1. Sc₂BiBa₄O₆ (space group I4/mmm, tetragonal): r²SCAN surface energy of the most stable facet and termination 0.58 J/m², WF of the most easily formed facet in its most stable termination 1.71 eV
2. Th₂Sr₂GeSe₃ (space group I4/mmm, tetragonal): r²SCAN surface energy of the most stable facet and termination 0.41 J/m², WF of the most easily formed facet in its most stable termination 1.86 eV